Simulation summary

RuAl<sub>2</sub> (space group I4/mmm), neutral Ru<sub>Al</sub>, 27-site supercell, μ_Al at the Al-rich limit | WC (remark: doubtful: it includes the strain energy of another functional's geometry) | formation enthalpy 3.81 eV
Au, Pd<sub>Au</sub>, 1/27 substitution | PBEsol (remark: doubtful) | ΔE<sub>sub</sub> -0.46 eV
BiInSe<sub>2</sub>Te (space group R3m), 2D sheet, 2-layer-thick film | PBE+D3(BJ) | average nearest-neighbour interatomic distance 2.850 Å | thickness between the outermost atoms 16.50 Å | average interlayer spacing 9.515 Å
BAs (space group P3m1), sheet, 3 layers | rev-vdW-DF2 | IP 5.13 eV